RPBE gives Ru at the Σ7 (321)[-111] symmetric tilt grain boundary in fcc Ir (1.21 solute atoms per nm²) (remark: the same calculation in r2SCAN missed its lab check; the solute's site lies off the boundary plane) a segregation energy from its most stable site in bulk Ir (negative if bound) (most stable site) of -0.03 eV.

r2SCAN gives Ti replacing Si at the (114)[1-10] STGB in C11b MoSi2 (substitutional at the most compressed Si site, one solute per 0.81 nm²) (remark: not checked against measurements) a segregation energy from a substitutional site in bulk MoSi2 (negative if bound) of -0.52 eV.

r²SCAN+rVV10 predicts that an N atom (in C11H24N3Zr; bonded to H, 2 C and Zr) of reacted ZrCp(NMe2)3 (turned into C11H24N3Zr (with H from the slab, on O)) on β-Si3N4(0001) (6.0 OH/nm², 6.0 NH/nm²) (coverage 0.67 × 10¹⁴ cm⁻²) (remark: the surface is metastable, as it has a lower form; other products may be lower) has a bond length N-H of 1.02 Å, a bond length N-C of 1.47 Å, a bond length N-Zr of 2.52 Å and a height above the adsorbate-free surface's top heavy atom of 2.1 Å.

r²SCAN molecular dynamics predicts that the recoil ejection of O from the surface of bare anatase TiO2(101) (PKA: outermost O with 2 O–Ti bonds to the surface, E_PKA = 9.947 eV, direction: outward normal, cell: 1.16 nm², temperature: 0 K, one trajectory) has a rise of the O (at 5.09 fs) of 0.54 Å, a rise of the O (at 11.2 fs) of 1.06 Å, a rise of the O (at 18.98 fs) of 1.59 Å, a rise of the O (at 26.69 fs) of 2.01 Å, a rise of the O (at 37.64 fs) of 2.51 Å and a rise of the O (at 52.86 fs) of 3.05 Å.